| crystal | system | theory | result |
|---|---|---|---|
| reactant complex (RC) for the abstraction Ti(CH3)Cl3(g) + SiCl3(g) → Ti(CH3)Cl2(g) + SiCl4(g) | spin doublet | ωB97X-D3(BJ) | Ti–Cl separation for the bond that undergoes scission in the reaction 2.18 Å; Mayer bond order for the titanium–chlorine bond that undergoes cleavage in the reaction 1.14; Si–Cl distance (bond formed in the reaction) 3.46 Å; bond order (Mayer) of the Si–Cl bond formed on going from reactants to products 0.00 |
| the gas-phase protolysis Ti(CH3)(NH2)Cl2 + NH3 → Ti(CH3)(NH2)2Cl + HCl | - | ωB97X-D3(BJ) | Ti–Cl bond distance (reacting bond, first reactant) 2.20 Å; Mayer bond order (MBO) of the reactive Ti–Cl bond in the first reactant 1.08; q(Ti) (Hirshfeld, reactant 1) 0.49 e; second reactant's reacting H–N bond length 1.01 Å; second-reactant Mayer bond order for the H–N bond that undergoes reaction 1.00 |
| reaction intermediate of Ti(CH3)2Cl2 + Al(CH3)3 → Ti(CH3)3Cl + Al(CH3)2Cl (ligand exchange, gas phase) | singlet spin state, old bonds retained alongside the new | ωB97X-D3(BJ) | Ti–Cl separation for the bond that undergoes scission in the reaction 2.49 Å; Mayer bond order for the titanium–chlorine bond that undergoes cleavage in the reaction 0.56; Al–C separation for the bond that undergoes scission in the reaction 2.06 Å; Mayer bond order for the aluminum–carbon bond that undergoes cleavage in the reaction 0.66; Ti–C distance (bond formed in the reaction) 2.39 Å; bond order (Mayer) of the Ti–C bond formed on going from reactants to products 0.53 |
| the gas-phase protolysis Ti(N(CH3)2)2Cl2 + HCOOH → Ti(N(CH3)2)2(HCOO)Cl + HCl | - | ωB97X-D3(BJ) | Ti–Cl bond distance (reacting bond, first reactant) 2.23 Å; Mayer bond order (MBO) of the reactive Ti–Cl bond in the first reactant 1.03; q(Ti) (Hirshfeld, reactant 1) 0.45 e; second reactant's reacting H–O bond length 0.97 Å; second-reactant Mayer bond order for the H–O bond that undergoes reaction 0.95 |